Calculated properties

At the r²SCAN level, TaW2MoP4 (space group P-6m2, #187) shows a density of states within about 0.2 eV of the Fermi level of 0.391 states/eV per atom.
As measured, TiB (Pnma) has a Young's modulus of 371 GPa. According to GGA-PBEsol, FeB-type titanium monoboride has a density of states within about 0.2 eV of the Fermi level of 0.500 states/eV per atom, a shear modulus (Hill average) of 200.9 GPa, a Young's modulus (Hill average) of 461.5 GPa, a Poisson's ratio (Hill average) of 0.149, a longitudinal speed of sound in a polycrystal of 10.19 km/s and a transverse speed of sound in a polycrystal of 6.549 km/s.
At the TPSS level, NbNiSn (space group F-43m, #216) shows a density of states within about 0.2 eV of the Fermi level of 1.182 states/eV per atom and a mean Fermi velocity of 2.366 10⁵ m/s.
At the vdW-DF2 level, Sc3RuPt2 (space group P4/mmm, #123) shows a density of states within about 0.2 eV of the Fermi level of 0.550 states/eV per atom.
According to HSE, Ti4C2SbAs (space group P-6m2, #187) (at the lattice parameters of Sc4C2SbAs) has a density of states within about 0.2 eV of the Fermi level of 0.437 states/eV per atom.
At the r²SCAN level, γ′-TaCo3 (biaxial ε∥ = +1.5%, (001) plane) shows a density of states within about 0.2 eV of the Fermi level of 0.715 states/eV per atom, a mean Fermi velocity of 2.914 10⁵ m/s, an energy relative to the unstrained cell of 6.948 meV/atom and a mean in-plane stress, positive in tension of 6.108 GPa.
At the LAK level, Ta2SiGe (space group Amm2, #38) shows a density of states within about 0.2 eV of the Fermi level of 0.553 states/eV per atom.
According to MS1, VMo2AlN4 (space group P3m1, #156) has a density of states within about 0.2 eV of the Fermi level of 0.478 states/eV per atom.
At the LDA (VWN) level, NiAuIn (space group Imma, #74) shows a density of states within about 0.2 eV of the Fermi level of 0.467 states/eV per atom.
According to LDA, anti-CdCl2-type yttrium hypocarbide (biaxial ε∥ = +1.6%, (0001) plane) has a density of states within about 0.2 eV of the Fermi level of 0.976 states/eV per atom, a mean Fermi velocity of 2.197 10⁵ m/s, an energy relative to the unstrained cell of 6.720 meV/atom and a mean in-plane stress, positive in tension of 2.994 GPa.
According to LDA, BaSrHfNbO6 (space group F-43m) has a density of states within about 0.2 eV of the Fermi level of 0.219 states/eV per atom.
According to TM, BaAl2Ga2 (space group I4/mmm, #139) has a density of states within about 0.2 eV of the Fermi level of 0.252 states/eV per atom.
According to r²SCAN, Hf4AgCu (space group P4/mmm) has a density of states within about 0.2 eV of the Fermi level of 0.463 states/eV per atom.
At the BEEF-vdW level, B19 TiPt (space group Pmma) shows a density of states within about 0.2 eV of the Fermi level of 1.095 states/eV per atom and a mean Fermi velocity of 3.196 10⁵ m/s.
At the LDA level, TaV3C4 (space group Pm-3m) shows a density of states within about 0.2 eV of the Fermi level of 0.526 states/eV per atom.
At the r²SCAN level, Ni2SnSb (space group R-3m) (remark: doubtful: it relaxed to a cell whose proportions differ from the given one's by over 8%) shows a density of states within about 0.2 eV of the Fermi level of 0.635 states/eV per atom and a mean Fermi velocity of 7.678 10⁵ m/s.